DFT results

| crystal | case | theory | remark | result |
|---|---|---|---|---|
| amorphous In-Ga-Zn oxide (In:Ga:Zn = 3:1:2) | Ga atom (neighbours O at 1.85, 1.94, 1.97, 1.99 and 2.04 Å; nearest metal Ga at 2.84 Å; 4.25 Å from the defect) at an O vacancy holding one H (charge 0; as H on metal; the missing O was bonded to 3 In and 1 Ga; nearest metals Zn at 1.7 Å, Ga at 1.8 Å, In at 2.5 Å, Zn at 2.9 Å and Zn at 3.5 Å) | LAK on r2SCAN geometries | a learned potential made the glass; this form is never the stable one in HSE06 | net s spin on the atom (in its PAW sphere) 0.002 electrons; net p spin on the atom (in its PAW sphere) 0.002 electrons; net d spin on the atom (in its PAW sphere) 0.000 electrons |
| non-crystalline InGaZnO₄ | In atom (neighbours O at 2.10, 2.13, 2.17, 2.20 and 2.28 Å; nearest metal Zn at 3.08 Å; 5.01 Å from the defect) at an O vacancy (charge +1; the missing O was bonded to 2 In and 1 Ga; nearest metals In at 1.7 Å, Ga at 1.9 Å, In at 2.3 Å, Ga at 3.7 Å and Ga at 3.7 Å) | LAK on r2SCAN geometries | a learned potential made the glass; this form is never the stable one in HSE06 | net s spin on the atom (in its PAW sphere) 0.002 electrons; net p spin on the atom (in its PAW sphere) 0.001 electrons; net d spin on the atom (in its PAW sphere) 0.001 electrons |
| a-In-Zn-O (cation ratio In:Zn = 5:1) | In atom (neighbours O at 2.12, 2.18, 2.22, 2.25 and 2.30 Å; nearest metal Zn at 2.88 Å; 1.95 Å from the defect) with the most spin in its sphere at an O vacancy (charge +1; the missing O was bonded to 1 In and 2 Zn; nearest metals Zn at 1.8 Å, In at 2.0 Å, Zn at 2.3 Å, In at 3.1 Å and In at 3.6 Å) | LAK on r2SCAN geometries | a learned potential made the glass; it may ionize in a larger cell; this form is never the stable one in HSE06 | net s spin on the atom (in its PAW sphere) 0.075 electrons; net p spin on the atom (in its PAW sphere) 0.069 electrons; net d spin on the atom (in its PAW sphere) 0.008 electrons |
| amorphous In-Ga-Zn-O (In:Ga:Zn = 1:2:1) | Ga atom (neighbours O at 1.81, 1.84, 1.85 and 1.87 Å; nearest metal Zn at 3.07 Å; 2.66 Å from the defect) at interstitial H (charge 0; as H on metal; nearest metals Ga at 1.7 Å, Ga at 2.7 Å, In at 2.9 Å, Ga at 3.0 Å and Ga at 3.1 Å) | r2SCAN meta-GGA | a learned potential made the glass; this form is never the stable one in HSE06 | net s spin on the atom (in its PAW sphere) -0.002 electrons; net p spin on the atom (in its PAW sphere) -0.003 electrons; net d spin on the atom (in its PAW sphere) 0.001 electrons |
| amorphous In-Ga-Zn-O (In:Ga:Zn = 1:1:4) | Ga atom (neighbours O at 1.87, 1.89, 1.91 and 1.94 Å; nearest metal Zn at 3.16 Å; 1.93 Å from the defect) at an O vacancy (charge +1; the missing O was bonded to 2 Ga and 2 Zn; nearest metals Ga at 1.8 Å, Ga at 1.9 Å, Zn at 2.5 Å, Zn at 2.7 Å and Zn at 3.3 Å) | LAK on r2SCAN geometries | a learned potential made the glass; it may ionize in a larger cell; this form is never the stable one in HSE06 | net s spin on the atom (in its PAW sphere) 0.007 electrons; net p spin on the atom (in its PAW sphere) 0.005 electrons; net d spin on the atom (in its PAW sphere) 0.004 electrons |
| amorphous In-Ga-Zn-O (In:Ga:Zn = 5:1:6) | O atom (neighbours Ga at 1.87 Å (which has 3 O), In at 2.23 Å (5 O), In at 2.29 Å (6 O), In at 2.32 Å (6 O); 2.68 Å from the defect) at an O vacancy (charge +1; the missing O was bonded to 2 In, 1 Ga and 1 Zn; nearest metals Ga at 1.8 Å, In at 2.0 Å, Zn at 2.4 Å, In at 2.7 Å and In at 3.6 Å) | r2SCAN meta-GGA | a learned potential made the glass; this form is never the stable one in HSE06 | net s spin on the atom (in its PAW sphere) 0.005 electrons; net p spin on the atom (in its PAW sphere) 0.067 electrons |
| amorphous In-Ga-Zn oxide (In:Ga:Zn = 2:1:2) | Ga atom (neighbours O at 1.81, 1.85, 1.90 and 1.93 Å; nearest metal Zn at 3.09 Å; 4.44 Å from the defect) at an O vacancy (charge +1; the missing O was bonded to 2 Ga and 1 Zn; nearest metals Ga at 1.6 Å, Zn at 2.2 Å, Ga at 2.7 Å, Zn at 2.9 Å and Ga at 3.4 Å) | r2SCAN meta-GGA | a learned potential made the glass; this form is never the stable one in HSE06 | net s spin on the atom (in its PAW sphere) 0.005 electrons; net p spin on the atom (in its PAW sphere) 0.004 electrons; net d spin on the atom (in its PAW sphere) 0.002 electrons |
| amorphous In-Zn oxide (In:Zn = 1:2) | In atom (neighbours O at 2.09, 2.13, 2.16, 2.20 and 2.21 Å; nearest metal Zn at 3.14 Å; 2.42 Å from the defect) at an O vacancy (charge +1; the missing O was bonded to 3 In and 2 Zn; nearest metals Zn at 1.8 Å, In at 2.2 Å, In at 2.4 Å, Zn at 2.5 Å and In at 2.7 Å) | r2SCAN meta-GGA | a learned potential made the glass; it may ionize in a larger cell; this form is never the stable one in HSE06 | net s spin on the atom (in its PAW sphere) 0.003 electrons; net p spin on the atom (in its PAW sphere) 0.000 electrons; net d spin on the atom (in its PAW sphere) 0.002 electrons |
| a-In-Zn-O (cation ratio In:Zn = 1:3) | O atom (neighbours Zn at 1.94 Å (which has 3 O), Zn at 1.94 Å (4 O), Zn at 2.01 Å (5 O), Zn at 2.18 Å (5 O); 2.71 Å from the defect) at an O vacancy holding two H (charge +1; as two H on metals; the missing O was bonded to 1 In and 3 Zn; nearest metals Zn at 1.9 Å, Zn at 2.1 Å, Zn at 2.2 Å, In at 2.4 Å and Zn at 3.0 Å) | r2SCAN meta-GGA | a learned potential made the glass; the structure isn't a minimum in HSE06; this form is never the stable one in HSE06 | net s spin on the atom (in its PAW sphere) 0.001 electrons; net p spin on the atom (in its PAW sphere) 0.064 electrons |
| a-Ga-Zn-O (cation ratio Ga:Zn = 1:5) | O atom (neighbours Ga at 1.84 Å (which has 3 O), Zn at 1.92 Å (4 O), Zn at 1.96 Å (4 O); 2.9 Å from the defect) at an O vacancy (charge +1; the missing O was bonded to 1 Ga and 2 Zn; nearest metals Ga at 1.8 Å, Zn at 1.9 Å, Zn at 2.6 Å, Zn at 2.8 Å and Zn at 2.9 Å) | LAK on r2SCAN geometries | a learned potential made the glass; this form is never the stable one in HSE06 | net s spin on the atom (in its PAW sphere) 0.005 electrons; net p spin on the atom (in its PAW sphere) 0.060 electrons |
| amorphous Ga-Zn oxide (Ga:Zn = 1:2) | Zn atom (neighbours O at 1.91, 1.91, 1.99 and 2.13 Å; H at 1.87 Å; nearest metal Zn at 2.98 Å; 1.87 Å from the defect) at interstitial H (charge 0; as H on metal; nearest metals Zn at 1.7 Å, Zn at 1.8 Å, Zn at 1.9 Å, Zn at 2.8 Å and Zn at 3.5 Å) | HSE06 on r2SCAN geometries | a learned potential made the glass; the structure isn't a minimum in HSE06; this form is never the stable one in HSE06 | net s spin on the atom (in its PAW sphere) -0.005 electrons; net p spin on the atom (in its PAW sphere) -0.006 electrons; net d spin on the atom (in its PAW sphere) 0.040 electrons |
| amorphous In-Ga-Zn-O (In:Ga:Zn = 4:1:1) | In atom (neighbours O at 2.04, 2.07, 2.10, 2.23 and 2.30 Å; nearest metal Ga at 3.26 Å; 2.69 Å from the defect) at interstitial H (charge 0; as H on metal; nearest metals In at 2.2 Å, In at 2.6 Å, Ga at 2.6 Å, In at 2.7 Å and In at 3.0 Å) | HSE06 on r2SCAN geometries | a learned potential made the glass; the structure isn't a minimum in HSE06; this form is never the stable one in HSE06 | net s spin on the atom (in its PAW sphere) -0.003 electrons; net p spin on the atom (in its PAW sphere) -0.003 electrons; net d spin on the atom (in its PAW sphere) -0.001 electrons |
| a-In-Ga-O (cation ratio In:Ga = 1:2) | In atom (neighbours O at 2.05, 2.13, 2.14, 2.21, 2.34 and 2.41 Å; nearest metal In at 3.09 Å; 5.46 Å from the defect) at an O vacancy (charge +1; the missing O was bonded to 2 In and 1 Ga; nearest metals Ga at 1.9 Å, In at 2.1 Å, In at 2.7 Å, Ga at 3.5 Å and Ga at 3.5 Å) | r2SCAN meta-GGA | a learned potential made the glass; this form is never the stable one in HSE06 | net s spin on the atom (in its PAW sphere) 0.001 electrons; net p spin on the atom (in its PAW sphere) 0.001 electrons; net d spin on the atom (in its PAW sphere) 0.001 electrons |
| amorphous In-Ga-Zn oxide (In:Ga:Zn = 5:1:3) | Ga atom (neighbours O at 1.82, 1.83 and 1.86 Å; nearest metal Zn at 2.84 Å; 1.65 Å from the defect) with the most spin in its sphere at an O vacancy (charge +1; the missing O was bonded to 1 In, 1 Ga and 1 Zn; nearest metals Ga at 1.6 Å, Zn at 1.7 Å, In at 2.3 Å, Zn at 3.4 Å and In at 3.5 Å) | r2SCAN meta-GGA | a learned potential made the glass; it may ionize in a larger cell; this form is never the stable one in HSE06 | net s spin on the atom (in its PAW sphere) 0.061 electrons; net p spin on the atom (in its PAW sphere) 0.089 electrons; net d spin on the atom (in its PAW sphere) 0.013 electrons |
| amorphous Ga-Zn oxide (Ga:Zn = 1:1) | O atom (neighbours Ga at 1.81 Å (which has 4 O), Ga at 1.85 Å (3 O), Ga at 1.92 Å (5 O); 3.21 Å from the defect) at an O vacancy (charge +1; the missing O was bonded to 2 Ga and 2 Zn; nearest metals Ga at 1.7 Å, Zn at 2.0 Å, Ga at 2.5 Å, Zn at 2.7 Å and Zn at 2.9 Å) | LAK on r2SCAN geometries | a learned potential made the glass; this form is never the stable one in HSE06 | net s spin on the atom (in its PAW sphere) 0.003 electrons; net p spin on the atom (in its PAW sphere) 0.045 electrons |
| a-In-Ga-O (cation ratio In:Ga = 2:1) | Ga atom (neighbours O at 1.82, 1.84, 1.85 and 1.88 Å; nearest metal In at 3.05 Å; 4.75 Å from the defect) at an O vacancy (charge +1; the missing O was bonded to 2 In and 2 Ga; nearest metals Ga at 1.8 Å, In at 2.5 Å, Ga at 2.6 Å, In at 2.8 Å and Ga at 3.4 Å) | HSE06 on r2SCAN geometries | a learned potential made the glass; it may ionize in a larger cell; this form is never the stable one in HSE06 | net s spin on the atom (in its PAW sphere) 0.005 electrons; net p spin on the atom (in its PAW sphere) 0.004 electrons; net d spin on the atom (in its PAW sphere) 0.001 electrons |
| amorphous In-Ga-Zn oxide (In:Ga:Zn = 3:2:1) | In atom (neighbours O at 2.11, 2.12, 2.13 and 2.23 Å; nearest metal Ga at 3.09 Å; 1.96 Å from the defect) with the most spin in its sphere at an O vacancy (charge +1; the missing O was bonded to 1 In, 2 Ga and 1 Zn; nearest metals In at 2.0 Å, Ga at 2.0 Å, Zn at 2.5 Å, Ga at 2.5 Å and Ga at 3.5 Å) | HSE06 on r2SCAN geometries | a learned potential made the glass; this form is never the stable one in HSE06 | net s spin on the atom (in its PAW sphere) 0.065 electrons; net p spin on the atom (in its PAW sphere) 0.072 electrons; net d spin on the atom (in its PAW sphere) 0.012 electrons |
| amorphous Ga-Zn oxide (Ga:Zn = 2:1) | O atom (neighbours Ga at 1.86 Å (which has 4 O), Ga at 1.89 Å (4 O), Ga at 2.20 Å (4 O); 1.62 Å from the defect) at an O vacancy (charge +1; the missing O was bonded to 3 Ga; nearest metals Ga at 1.6 Å, Ga at 1.9 Å, Ga at 2.1 Å, Zn at 3.2 Å and Ga at 3.2 Å) | HSE06 on r2SCAN geometries | a learned potential made the glass; this form is never the stable one in HSE06 | net s spin on the atom (in its PAW sphere) 0.013 electrons; net p spin on the atom (in its PAW sphere) 0.078 electrons |
| non-crystalline Ga₂O₃ | Ga atom (neighbours O at 1.85, 1.87, 1.95 and 1.96 Å; H at 2.00 Å; nearest metal Ga at 3.12 Å; 1.83 Å from the defect) at an O vacancy holding one H (charge 0; as H on metal; the missing O was bonded to 3 Ga; nearest metals Ga at 1.8 Å, Ga at 2.0 Å, Ga at 2.6 Å, Ga at 2.7 Å and Ga at 3.0 Å) | r2SCAN meta-GGA | a learned potential made the glass; it may ionize in a larger cell; this form is never the stable one in HSE06 | net s spin on the atom (in its PAW sphere) 0.015 electrons; net p spin on the atom (in its PAW sphere) 0.008 electrons; net d spin on the atom (in its PAW sphere) 0.001 electrons |
| a-In-Ga-O (cation ratio In:Ga = 1:5) | H atom (neighbours Ga at 2.06 Å (which has 4 O); nearest O at 2.21 and 2.46 Å; H at 2.20 Å) with the most spin in its sphere at an O vacancy holding two H (charge +1; as two H on metals; the missing O was bonded to 1 In and 3 Ga; nearest metals Ga at 2.1 Å, Ga at 2.3 Å, In at 2.3 Å, Ga at 2.9 Å and In at 3.6 Å) | LAK on r2SCAN geometries | a learned potential made the glass; the structure isn't a minimum in HSE06; this form is never the stable one in HSE06 | net s spin on the atom (in its PAW sphere) 0.315 electrons |
| amorphous In-Ga-Zn oxide (In:Ga:Zn = 1:3:2) | Ga atom (neighbours O at 1.82, 1.83 and 1.85 Å; nearest metal Ga at 2.91 Å; 1.92 Å from the defect) with the most spin in its sphere at an O vacancy (charge +1; the missing O was bonded to 2 Ga and 1 Zn; nearest metals Ga at 1.6 Å, Ga at 1.9 Å, Zn at 2.1 Å, Zn at 3.8 Å and Ga at 3.8 Å) | HSE06 on r2SCAN geometries | a learned potential made the glass; this form is never the stable one in HSE06 | net s spin on the atom (in its PAW sphere) 0.061 electrons; net p spin on the atom (in its PAW sphere) 0.089 electrons; net d spin on the atom (in its PAW sphere) 0.015 electrons |
| amorphous In-Ga-Zn oxide (In:Ga:Zn = 3:1:1) | O atom (neighbours Zn at 1.93 Å (which has 4 O), In at 2.04 Å (4 O), In at 2.21 Å (5 O), In at 2.30 Å (5 O); 2.46 Å from the defect) at an O vacancy (charge +1; the missing O was bonded to 2 In and 1 Ga; nearest metals In at 1.7 Å, Ga at 2.0 Å, In at 2.3 Å, In at 3.0 Å and In at 3.4 Å) | r2SCAN meta-GGA | a learned potential made the glass; it may ionize in a larger cell; this form is never the stable one in HSE06 | net s spin on the atom (in its PAW sphere) 0.008 electrons; net p spin on the atom (in its PAW sphere) 0.089 electrons |
| amorphous In-Ga-Zn-O (In:Ga:Zn = 10:1:1) | In atom (neighbours O at 2.07, 2.08 and 2.09 Å; nearest metal In at 3.20 Å; 1.69 Å from the defect) with the most spin in its sphere at an O vacancy (charge +1; the missing O was bonded to 3 In; nearest metals In at 1.7 Å, In at 2.1 Å, In at 2.7 Å, In at 3.0 Å and In at 3.5 Å) | r2SCAN meta-GGA | a learned potential made the glass; the structure isn't a minimum in HSE06; this form is never the stable one in HSE06 | net s spin on the atom (in its PAW sphere) 0.093 electrons; net p spin on the atom (in its PAW sphere) 0.087 electrons; net d spin on the atom (in its PAW sphere) 0.005 electrons |
| amorphous In-Zn oxide (In:Zn = 1:1) | In atom (neighbours O at 2.08, 2.14, 2.15, 2.17 and 2.24 Å; nearest metal In at 3.16 Å; 2.18 Å from the defect) at an O vacancy (charge +1; the missing O was bonded to 4 In; nearest metals In at 1.9 Å, In at 2.2 Å, In at 2.7 Å, In at 2.7 Å and Zn at 3.1 Å) | HSE06 on r2SCAN geometries | a learned potential made the glass; it may ionize in a larger cell; this form is never the stable one in HSE06 | net s spin on the atom (in its PAW sphere) 0.016 electrons; net p spin on the atom (in its PAW sphere) 0.012 electrons; net d spin on the atom (in its PAW sphere) 0.004 electrons |